DFT results

With LAK on r2SCAN geometries, we obtain for an O atom (bonded to 2 In and 1 Zn; 2.58 Å from the defect) at interstitial H (charge -1; as H on metal; nearest metals Zn at 1.6 Å, Zn at 1.8 Å, In at 2.7 Å, Zn at 3.2 Å and Zn at 3.6 Å) in amorphous InGaZnO$_4$ generated with a cooling rate of 270 K/ps (remark: such values missed their lab check; a learned potential made the glass; the structure isn't a minimum in HSE06; usually not the lowest form at this charge) a C_Q(¹⁷O) of 5.15 MHz.

Calculations on an O atom (of a hydroxyl; neighbours In at 2.16 Å (which has 5 O), In at 2.22 Å (6 O); H at 0.980 Å; 0.98 Å from the defect) at interstitial H (charge +1; as a hydroxyl; nearest metals Zn at 2.5 Å, In at 2.6 Å, In at 2.7 Å, In at 2.9 Å and In at 3.2 Å) in amorphous oxide with a metal composition of In:Ga:Zn = 2:1:1 with r²SCAN (remark: such values missed their lab check; a learned potential made the glass) yield a C_Q(¹⁷O) of -5.47 MHz and an EFG asymmetry parameter η of 0.36.

Calculations on an O atom (bonded to 2 In and 1 Ga at 1.82 to 2.21 Å) in amorphous oxide with a metal composition of In:Ga:Zn = 3:1:1 (quenched structure 4, no defects) with LAK on r2SCAN geometries (remark: such values missed their lab check; a learned potential made the glass; the sign means little, as η is near 1) yield a C_Q(¹⁷O) of -2.72 MHz.

Calculations on an O atom (neighbours In at 2.10 Å (which has 5 O), In at 2.10 Å (5 O), In at 2.10 Å (5 O); 3.16 Å from the defect) at an O vacancy (charge +2; the missing O was bonded to 3 In; nearest metals In at 2.1 Å, In at 2.1 Å, In at 2.3 Å, In at 3.5 Å and In at 3.6 Å) in amorphous In$_2$O$_3$ with LAK on r2SCAN geometries (remark: such values missed their lab check; a learned potential made the glass; includes a lasting rearrangement of the glass) yield a C_Q(¹⁷O) of 5.74 MHz and an EFG asymmetry parameter η of 0.27.

Calculations on an O atom (bonded to 2 In and 2 Zn; 3.74 Å from the defect) at an O vacancy holding one H (charge +1; as H on metal; the missing O was bonded to 2 In and 2 Zn; nearest metals Zn at 1.8 Å, Zn at 2.3 Å, In at 2.5 Å, In at 2.6 Å and Zn at 2.8 Å) in amorphous In-Zn-O with In:Zn = 1:3 with r²SCAN (remark: such values missed their lab check; a learned potential made the glass) yield a C_Q(¹⁷O) of -1.68 MHz and an EFG asymmetry parameter η of 0.80.

With LAK on r2SCAN geometries, we obtain for an O atom (bonded to 2 In and 1 Ga; 1.71 Å from the defect) at interstitial H (charge +1; as a hydroxyl; nearest metals In at 2.3 Å, Ga at 2.6 Å, In at 2.6 Å, In at 2.7 Å and Ga at 2.9 Å) in amorphous oxide with a metal composition of In:Ga:Zn = 2:2:1 (remark: such values missed their lab check; a learned potential made the glass; the sign means little, as η is near 1) a C_Q(¹⁷O) of -4.41 MHz.

With HSE06 on r2SCAN geometries, we obtain for an O atom (bonded to 3 Ga; 2.41 Å from the defect) at interstitial H (charge -1; as H on metal; nearest metals Ga at 1.6 Å, Ga at 2.0 Å, Ga at 2.7 Å, Ga at 2.8 Å and Ga at 3.2 Å) in amorphous Ga$_2$O$_3$ (remark: such values missed their lab check; a learned potential made the glass; usually not the lowest form at this charge) a C_Q(¹⁷O) of 5.78 MHz.

Calculations on an O atom (bonded to 1 In, 1 Ga and 2 Zn; 3.17 Å from the defect) at an O vacancy holding one H (charge +1; as H on metal; the missing O was bonded to 1 In, 2 Ga and 1 Zn; nearest metals Zn at 1.9 Å, In at 2.0 Å, Ga at 2.4 Å, Ga at 2.9 Å and Ga at 3.2 Å) in amorphous oxide with a metal composition of In:Ga:Zn = 1:2:1 with HSE06 on r2SCAN geometries (remark: such values missed their lab check; a learned potential made the glass; includes a lasting rearrangement of the glass) yield a C_Q(¹⁷O) of 2.65 MHz.